Simulation summary

Within r2SCAN meta-GGA, MnS8V4 (P6_3/mmc) is found to have a V_zz(Mn) of -2.31 ×10²¹ V/m², an EFG asymmetry parameter η at the Mn site of 0.17, a modulus of the manganese nuclear quadrupole coupling e²Qq/h of 18.4 MHz and a highest ν_NQR(Mn) of 5.50 MHz. Rh3Si4Zr2 (Cmce) was studied in r2SCAN meta-GGA, where its V_zz(Zr) equals -8.00 ×10²¹ V/m², its EFG asymmetry parameter η at the Zr site equals 0.42, its modulus of the zirconium nuclear quadrupole coupling e²Qq/h equals 34.0 MHz and its highest ν_NQR(Zr) equals 9.89 MHz.